Computed values

* silver thioarsenate (Ag3AsS4) (Pmn21, orthorhombic), point defect Sb_Ag (site 1 of 2), substitution level 1/12: HSE06 hybrid DFT theoretical largest energy gap near the Fermi level 1.870 eV, theoretical electronic gap between occupied and empty levels 1.870 eV
* ordered Ba0.5Ca0.5PtGa (P-3m1, trigonal), (11-20) facet, 6.6 Å thick layer: vdW-DF theoretical band gap E_g 0.00 eV